Computed values

Formula	Symmetry	Case	Theory	Remark	Result
4H-carborundum	#186	Al at the Si position adjacent to the H interstitial, k configuration on the Si sublattice, M(q = -1) = 1 μ_B, M(q = -2) = 0 μ_B	r2SCAN + one-dimensional multiphonon theory with HSE06 coupling	one charge is never the lowest (negative U); the pair isn't bound at some charges; from an extrapolated curve; other routes probably dominate; such values missed their lab check badly, and real capture can be far faster	direct multiphonon capture cross-section at 300 K (hole capture at charge -2) 3.3e-16 cm²
nickel interstitial in amorphous Si4O5N2	-	E_F = E_g/2 above the VBM	r2SCAN+rVV10 on r2SCAN geometries	not checked against measurements; a learned potential made the glass	most stable charge state 0.00 e
CHOH adsorbed on Rh(111) precovered with 1.9 acac per nm²	-	1.57 nm² cell, acac: acetylacetonate	rev-vdW-DF2	this method missed its lab check on clean surfaces; the clean surface's cell may differ in width	change in adsorption energy from the clean surface (positive if weaker) -0.10 eV
alpha-quartz silicon(IV) oxide	-	Ga at the Si position adjacent to the K interstitial, global-minimum configuration found for each charge state	HSE06	not checked against measurements	transition level above valence band (+1/0) 0.61 eV